Simulation summary

Calculations on antipolar orthorhombic (Pbca) Hf0.5Zr0.5O2 with Zn on 3.12% of the cation sites and compensating vacancies on 1.56% of the O sites (clamped to the polar phase's (111) plane at -2% biaxial strain, in its own lowest orientation, one quasi-random Zr16Hf15ZnO63 cell) with r2SCAN+rVV10 yield a mean q$_{B}$(Zn) of 1.37 e, a mean q$_{B}$(Hf) of 2.72 e, a mean q$_{B}$(Zr) of 2.69 e and a mean q$_{B}$(O) of -1.35 e.